DFT results

Within ωB97M-V//PBE0-D3(BJ), the gas-phase reaction BiH2(NEt2) → BiH3 + EtN=CHMe (remark: not checked against measurements) is found to have a 298 K reaction enthalpy of 39.0 kJ/mol, a ΔG (298 K, 1 bar) of -10 kJ/mol, a ΔG (500 K, 1 bar) of -44 kJ/mol and a ΔG (700 K, 1 bar) of -77 kJ/mol.
Within RPBE//PBE0-D3(BJ), the gas-phase reaction cyclo[CH(CH3)CH2CH2CH2CH2] → cyclo[CH2CH2CH2CH2CH] + CH3 is found to have a ΔH$_{r}$(T = 298 K) of 311.6 kJ/mol.
the gas-phase insertion SiCl4 + SiH2 → SiH2ClSiCl3 was studied in CCSD(T)//ωB97X-D3(BJ), where its ΔH$_{r}$(T = 298 K) equals -220.7 kJ/mol.
the gas-phase oxidative addition Ru(C2H5)Cp(CO) + CH3OH → RuH(C2H5)(CH3O)Cp(CO) was studied in PBE0-D3(BJ)//ωB97X-D3(BJ) (remark: the same calculation in ωB97M-V missed its lab check on transition metals' reaction enthalpies; a species has a lower, rearranged form), where its ΔH$_{r}$(T = 298 K) equals 60.5 kJ/mol.
the gas-phase reaction Al(hfac)(CH3)2 → Al(hfac)(CH2) + CH4 (hfac: hexafluoroacetylacetonate) was studied in PBE0-D3(BJ) (remark: not checked against measurements; a ground state's spin is unsure), where its ΔH$_{r}$(T = 298 K) equals 230.1 kJ/mol and its ΔS$_{reaction}$ (T = 298 K, P = 1 bar) equals 127 J/(mol K).
Within CCSD(T)//PBE0-D3(BJ), the gas-phase reaction Al(CH3O)Cl2 → AlCl2 + CH3O (remark: not checked against measurements) is found to have a ΔH$_{r}$(T = 298 K) of 476.7 kJ/mol.
the exchange reaction MoO$_{2}$Cl$_{2}$(g) + SiH$_{3}$N(CH$_{3}$)$_{2}$(g) → MoO$_{2}$(N(CH$_{3}$)$_{2}$)Cl(g) + SiH$_{3}$Cl(g) was studied in r2SCAN-D4//ωB97X-D3(BJ) (remark: not checked against measurements), where its ΔH$_{r}$(T = 298 K) equals -32.7 kJ/mol.
the gas-phase reaction Si(CH3)3(N(C(CH3)(NCH(CH3)2))(CH(CH3)2)) → Si(CH3)3(N(C(CH3)(NH))(CH(CH3)2)) + CH3CHCH2 was studied in rev-vdW-DF2//PBE0-D3(BJ) (remark: not checked against measurements; a species has a lower, rearranged form), where its ΔH$_{r}$(T = 298 K) equals 73.7 kJ/mol.
Within PW6B95-D3(BJ)//ωB97X-D3(BJ), the gas-phase protolysis Cu(Me-amd) + HCl → CuCl + HMe-amd (HMe-amd: N,N'-dimethylacetamidine, Me-amd: N,N'-dimethylacetamidinate) (remark: the same calculation in ωB97M-V missed its lab check on transition metals' reaction enthalpies) is found to have a ΔH$_{r}$(T = 298 K) of -75.6 kJ/mol.
the oxidative addition reaction Ni(CO)$_{3}$ + CH$_{4}$ → NiH(CH$_{3}$)(CO)$_{3}$ in the gas phase was studied in PW6B95-D3(BJ)//ωB97X-D3(BJ) (remark: the same calculation in ωB97M-V missed its lab check on transition metals' reaction enthalpies; a species has a lower, rearranged form; the path may end in a higher isomer of the product), where its ΔH$_{r}$(T = 298 K) equals 145.0 kJ/mol.
the gas-phase protolysis RhCl(PF3)2 + CH3OH → Rh(CH3O)(PF3)2 + HCl was studied in CCSD(T)//ωB97X-D3(BJ) (remark: the same calculation in ωB97M-V missed its lab check on transition metals' reaction enthalpies), where its ΔH$_{r}$(T = 298 K) equals 56.3 kJ/mol.
Within r2SCAN-D4//PBE0-D3(BJ), the gas-phase reaction CH3CH(CH3)NCHCHNC(CH2)CH3 → CH3C(CH2)NCHCHNH + CH3CHCH2 (remark: not checked against measurements) is found to have a ΔH$_{r}$(T = 298 K) of 99.3 kJ/mol.
the gas-phase reaction SiCl3OC(CH3)(CHC(CH3)(O)) → CH3CCC(CH3)O + SiCl3OH was studied in ωB97M(2)//PBE0-D3(BJ) (remark: not checked against measurements), where its ΔH$_{r}$(T = 298 K) equals 134.7 kJ/mol.
the homogeneous gas-phase protolytic reaction between SiF$_{4}$ and HCl producing SiClF$_{3}$ and HF was studied in PBE0-D3(BJ)//ωB97X-D3(BJ), where its ΔH$_{r}$(T = 298 K) equals 49.9 kJ/mol.
Within ωB97M(2)//PBE0-D3(BJ), the gas-phase reaction Rh(CH2CHCH2)(CO)2 → Rh(CO)2 + CH2CHCH2 (remark: not checked against measurements) is found to have a ΔH$_{r}$(T = 298 K) of 352.8 kJ/mol.
the gas-phase reaction InH2(NMe2) → InH + HNMe2 was studied in ωB97M(2)//PBE0-D3(BJ) (remark: not checked against measurements), where its 298 K reaction enthalpy equals 26.6 kJ/mol.
the gas-phase reaction cyclo[CH(SiI3)CHCHCHCH] → cyclo[CHCHCHCHCHI] + SiI2 was studied in optB88-vdW//PBE0-D3(BJ) (remark: not checked against measurements), where its ΔH$_{r}$(T = 298 K) equals 243.8 kJ/mol.
the gas-phase reaction B(NEtMe)3 + H2O → B(NEtMe)2(OH) + HNEtMe was studied in CCSD(T)//PBE0-D3(BJ) (remark: not checked against measurements), where its 298 K reaction enthalpy equals -27.4 kJ/mol.
the gas-phase reaction Te(iPr)2 → TeH(iPr) + propene was studied in ωB97M(2)//PBE0-D3(BJ) (remark: not checked against measurements), where its 298 K reaction enthalpy equals 93.6 kJ/mol.
the gas-phase reaction N2H4 → 2 NH2 was studied in r2SCAN+rVV10//PBE0-D3(BJ) (remark: not checked against measurements), where its ΔH$_{r}$(T = 298 K) equals 248.3 kJ/mol.
Within ωB97M(2)//PBE0-D3(BJ), the gas-phase reaction ZnH(OEt) → Zn + EtOH (remark: not checked against measurements) is found to have a 298 K reaction enthalpy of 29.9 kJ/mol.
the gas-phase reaction Hf(CH3O)(MeCp)2(CH3) + HOSiH2OSiH2OH → Hf(OSiH2OSiH2OH)(CH3O)(MeCp)(CH3) + MeCpH (second reactant: a molecular model of a pair of neighbouring silanols; surface modeled: silica; MeCpH: 1-methylcyclopentadiene) was studied in r2SCAN-D4//ωB97X-D3(BJ) (remark: not checked against measurements; the new group bends back onto the metal, which a surface may not allow), where its ΔH$_{r}$(T = 298 K) equals -49.7 kJ/mol.
the gas-phase reaction Al(CH3CH(CH2)CH3)Br2 → AlBr2 + CH3CH(CH2)CH3 was studied in PBE0-D3(BJ) (remark: not checked against measurements), where its ΔH$_{r}$(T = 298 K) equals 312.3 kJ/mol and its ΔS$_{reaction}$ (T = 298 K, P = 1 bar) equals 184 J/(mol K).
Within PW6B95-D3(BJ)//ωB97X-D3(BJ), the gas-phase abstraction Ir(EtCp)(chd) + H → Ir(cyclo[CH2CHCHCHCHCH])(EtCp) + H2 (chd: 1,3-cyclohexadiene) (remark: the same calculation in ωB97M-V missed its lab check on transition metals' reaction enthalpies) is found to have a ΔH$_{r}$(T = 298 K) of -64.2 kJ/mol.
Within r2SCAN-D4//ωB97X-D3(BJ) (ωB97X-V for some structures), the gas-phase oxidative addition MoCp(CO)(NO) + CH4 → MoH(CH3)Cp(CO)(NO) (remark: the same calculation in ωB97M-V missed its lab check on transition metals' reaction enthalpies) is found to have a ΔH$_{r}$(T = 298 K) of -41.6 kJ/mol.
the gas-phase abstraction SiH2I2 + CH3 → SiHI2 + CH4 was studied in PBE0-D3(BJ)//ωB97X-D3(BJ), where its ΔH$_{r}$(T = 298 K) equals -82.1 kJ/mol.
the gas-phase reaction HfCl4 + cyclo[NHSiH2NHSiH2] → Hf(NHSiH2NHSiH2Cl)Cl3 (second reactant: a molecular model of a silazane ring of two Si; surface modeled: silicon nitride) was studied in PW6B95-D3(BJ)//ωB97X-D3(BJ) (remark: not checked against measurements; the new group bends back onto the metal, which a surface may not allow; a structure keeps a stray imaginary mode), where its ΔH$_{r}$(T = 298 K) equals -98.6 kJ/mol.
the SiH$_{3}$N(CH$_{2}$)(CH$_{3}$) + CH$_{4}$ abstraction channel of the gas-phase SiH$_{3}$N(CH$_{3}$)$_{2}$ + CH$_{3}$ reaction was studied in CCSD(T)//ωB97X-D3(BJ), where its ΔH$_{r}$(T = 298 K) equals -52.7 kJ/mol.
the gas-phase silylation reaction HfF$_{4}$ + SiH$_{2}$Cl$_{2}$ → Hf(SiHCl$_{2}$)F$_{3}$ + HF was studied in r2SCAN-D4//ωB97X-D3(BJ) (remark: not checked against measurements), where its ΔH$_{r}$(T = 298 K) equals 221.9 kJ/mol.
Within RPBE//PBE0-D3(BJ), the gas-phase reaction AlH(CH3)Cl → AlHCl + CH3 (remark: not checked against measurements) is found to have a ΔH$_{r}$(T = 298 K) of 307.8 kJ/mol.
Within ωB97M-V//PBE0-D3(BJ), the gas-phase reaction Ir(EtCp)(C2H4)2 + H2 → IrH(C2H4)2 + EtCpH (remark: not checked against measurements) is found to have a 298 K reaction enthalpy of 199.8 kJ/mol, a ΔG (298 K, 1 bar) of 175 kJ/mol, a ΔG (500 K, 1 bar) of 158 kJ/mol and a ΔG (700 K, 1 bar) of 142 kJ/mol.
Within CCSD(T)//PBE0-D3(BJ), the gas-phase reaction P(iBu)3 → PH(iBu)2 + Me2C=CH2 (remark: not checked against measurements) is found to have a 298 K reaction enthalpy of 95.5 kJ/mol.